r²SCAN run on Sc₂Se in Cmcm finished: Drude plasma frequency = 2.4 eV, vF,rms = 0.27 ×10⁶ m/s, density of states at the Fermi level for both spins = 0.70 per eV per atom, λep = 0.29, λtr = 0.30, phonon energy at which the cumulative transport electron-phonon coupling reaches half its total = 20 meV
r²SCAN run on Mg₂B₂O₅ in P1̄ finished: rate of change of the top mode's frequency with pressure = 6.2 cm-1/GPa, Grüneisen parameter γi of the highest-wavenumber mode = 0.50, minimum of −∂ln ωi/∂ln V over modes with ωi ≥ 50 cm-1 = -0.25, K0 = 121 GPa
r²SCAN run on Ca₃Al₂O₆ in I4/mmm finished: bandgap temperature coefficient dE_g/dT at 300 K = -0.68 meV/K, zero-point renormalization of the band gap = -584 meV, ΔEg at 300 K relative to the static-lattice gap = -682 meV, thermal shift of the energy gap on going from 0 to 300 K = -98 meV, mean optical dielectric constant = 3.40
HSE run on thorite (ThSiO₄) finished: high-frequency dielectric constant = 3.36, refractive index = 1.83, double refraction = 0.059, sub-bandgap reflectance = 0.087, optical polarizability = 8.51 Å³ per formula unit; vs expt.: refractive index = 1.8 (thorite, at 589 nm, anisotropic crystal)